DFT results

crystal & space group & case & theory & remark & result & experimental value \\
\hline
InAgYNa & P4mm & (110) facet, 5.1 Å thick film & PBE & - & surface energy σ 0.5 J m⁻² & - \\
AlSb (aluminum antimonide) & F-43m & (110) facet, 10.9 Å thick film & LAK & - & ionization potential (IP) 5.0 eV & ionisation energy = 5.15 eV (single crystal, (110) face, photoelectric threshold) \\
ordered Ga0.5Al0.5As & C2 & (100) facet, 8.1 Å thick film & PBE & - & surface energy σ 0.6 J m⁻² & - \\
HfTiSi4 & Amm2 & (010) surface, 3.6 Å film & PBE & - & surface energy σ 1.9 J m⁻² & - \\
Ni4Pt & C2/m & (100) facet, 10.8 Å thick film & PBEsol & - & surface energy σ 2.3 J m⁻² & - \\
WZrSeTe3 & P3m1 & neutral W vacancy, 24-atom cell & rVV10 & - & electronic density of states near the Fermi level (within about 0.4 eV) 0.665 states/eV per atom & - \\
VZrP & Pnma & (001) facet, 3.9 Å thick film & r2SCAN & - & electronic density of states near the Fermi level (within about 0.2 eV) 0.928 states/eV per atom & - \\
portlandite CaH2O2 & - & two-dimensional crystal, 4-layer stack & PBE+D3(BJ) & - & ionization potential (IP) 4.8 eV & - \\
hcp Fe & P63/mmc & (0001) surface, 9.6 Å film & PBEsol & doubtful & electronic density of states near the Fermi level (within about 0.2 eV) 1.651 states/eV per atom & - \\
Sn2Si2CGe3 & R3m & Bi_Ge center (site 1 of 3), substituted fraction x = 1/12 & PBEsol & - & electronic density of states near the Fermi level (within about 0.4 eV) 0.166 states/eV per atom & - \\
Ge3Si3N8 & P-6 & C substituting for N (next to 3 Ge), 1 in 16 & PBEsol & - & M_tot per cell 1 μ_B; largest local spin magnetic moment μ_spin 0.408 μ_B & - \\
HfZr2N3 & P-3m1 & - & PBEsol & - & unit-cell parameter a 3.205 Å; lattice constant c 7.868 Å; volumetric mass density 9.559 g/cm^3; mean distance to the closest neighbouring atom 2.254 Å; minimum interatomic distance 2.243 Å & - \\